DFT (PBE) run on ordered AlTa0.5Nb0.5O4 (space group Cm, monoclinic), ε_biax = +0.75% in the (001) plane finished: volume = 12.2 Å³ per atom
PET-MAD-S 1.6 (machine-learned potential) run on GaMg4Sb (space group R-3m, rhombohedral) finished: heat of formation = -0.31 eV/atom
PET-OMat-S (machine-learned potential) run on HfTi3O8 (space group C222) finished: volume = 12.3 Å³ per atom
DFT (PBE) run on VRb2As (space group P212121, orthorhombic) finished: volume = 43.4 Å³ per atom
DFT (PBEsol) run on tetragonal Ruddlesden-Popper Hf2Sr3O7 (space group I4/mmm, tetragonal), P = 3 GPa finished: volume = 14.2 Å³ per atom
DFT (PBE) run on PbCuCoCr (space group F-43m, cubic) (remark: doubtful) finished: heat of formation = 0.48 eV/atom
PET-OMat-S (machine-learned potential) run on AlTiN2 (space group P3m1, trigonal) finished: heat of formation = -1.38 eV/atom
DFT (PBEsol) run on Sb2Ge3O9, sheet, uniaxially strained in-plane by +1.5%, normal to a shortest lattice vector, remaining dimensions unchanged finished: E_vac − E_CBM = 2.38 eV
DFT (PBEsol) run on Co4HfSc (space group F-43m, cubic) finished: volume = 12.8 Å³ per atom
GW (G₀W₀@PBE) run on Cu2O (space group Pn-3m), +2.4% biaxial strain in the (001) plane finished: theoretical VBM–CBM gap = 0.88 eV [measured: unstrained Cu2O (Pn-3m): band gap = 2.16 eV]
DFT-LDA run on magnesium monosulfide (MgS) (space group P63mc, hexagonal), -2.25% equibiaxial strain in (11-20), other strain components zero finished: directionally averaged hole effective mass (harmonic mean) = 0.671 mₑ, energy difference ΔE with respect to the unstrained lattice = 9.662 meV per atom, avg. in-plane stress (+ = tension) = -3.116 GPa
DFT (PBEsol) run on MAX-phase GaTa2C, +1% strain applied along the [0001] axis finished: density of states N(E) averaged over approximately EF ± 0.2 eV = 0.386 states/eV per atom
r2SCAN meta-GGA run on CuGaS2 (space group P3m1), -3% biaxial strain in the (0001) plane, other dimensions held (remark: doubtful) finished: density of states N(E) averaged over approximately EF ± 0.2 eV = 0.028 states/eV per atom
rigid-ion Morse (force field) run on ordered Ge0.5Si0.5O2 (space group Cmmm, orthorhombic), +1.5% strain applied along the [100] axis finished: volume = 8.9 Å³ per atom
WC run on VTiN2 (space group R-3m, rhombohedral) (remark: doubtful: it includes the strain energy of another functional's geometry) finished: heat of formation = -1.50 eV/atom
r2SCAN meta-GGA run on HfSSe, sheet finished: average in-plane Young's modulus Y2D = 79.48 N/m